Simulation summary

Calculations on gaseous AlMe2(OSiMe3) with PBE0-D3(BJ) yield a dipole moment of 0.51 D, an ε_HOMO of -7.46 eV, a computed H-L gap of 6.97 eV, a zero-point vibrational energy of 489.3 kJ/mol, a S°(298 K) of 512 J/(mol K) and a harmonic IR peak position of the most intense band of 1079 cm⁻¹.
Calculations on gaseous CoOI2 (name: diiodooxocobalt) with ωB97M-V without VV10//ωB97X-D3(BJ) (remark: a ground state's spin is unsure) yield a dipole moment of 1.91 D.
Calculations on an isolated system of one neutral beryllium atom and one neutral iron atom (lowest electronic state found, positive when Fe carries the partial positive charge) with scalar-relativistic r2SCAN yield an electric dipole moment at an internuclear distance of 0.8 Å of -2.34 D, an electric dipole moment at an internuclear distance of 0.9 Å of -0.99 D, an electric dipole moment at an internuclear distance of 1 Å of 0.32 D, an electric dipole moment at an internuclear distance of 1.1 Å of 1.11 D, an electric dipole moment at an internuclear distance of 1.2 Å of 0.65 D and an electric dipole moment at an internuclear distance of 1.3 Å of 1.07 D.
With scalar-relativistic r2SCAN, we obtain for an isolated system of one neutral silver atom and one neutral iodine atom (lowest electronic state found, positive when I carries the partial positive charge) an electric dipole moment at an internuclear distance of 0.8 Å of 1.06 D, an electric dipole moment at an internuclear distance of 0.9 Å of 0.15 D, an electric dipole moment at an internuclear distance of 1 Å of 1.46 D, an electric dipole moment at an internuclear distance of 1.1 Å of 0.72 D, an electric dipole moment at an internuclear distance of 1.2 Å of -0.29 D and an electric dipole moment at an internuclear distance of 1.3 Å of -1.15 D.
With scalar-relativistic r2SCAN, we obtain for an isolated system of one neutral germanium atom and one neutral yttrium atom (lowest electronic state found, positive when Y carries the partial positive charge) an electric dipole moment at an internuclear distance of 0.7 Å of 3.71 D, an electric dipole moment at an internuclear distance of 0.8 Å of 4.75 D, an electric dipole moment at an internuclear distance of 0.9 Å of 5.01 D, an electric dipole moment at an internuclear distance of 1 Å of 5.11 D, an electric dipole moment at an internuclear distance of 1.1 Å of 5.13 D and an electric dipole moment at an internuclear distance of 1.2 Å of 5.13 D.
With PBE0-D3(BJ), we obtain for gaseous Sc(Me-amd)3 (Me-amd: N,N'-dimethylacetamidinato) a dipole moment of 0.64 D, an ε_HOMO of -5.42 eV, a computed H-L gap of 5.12 eV, a zero-point vibrational energy of 1029.7 kJ/mol, a S°(298 K) of 741 J/(mol K) and a harmonic IR peak position of the most intense band of 1605 cm⁻¹.
With ωB97M-V without VV10//ωB97X-D3(BJ), we obtain for gaseous Hf(NMe2)2(NEtMe) (name: bis(dimethylamido)(ethylmethylamido)hafnium) a dipole moment of 0.79 D.
With ωB97X-D3(BJ), we obtain for gaseous Hf(OB(OSiH3)2)(MeCp)2(CH3) a dipole moment of 2.27 D.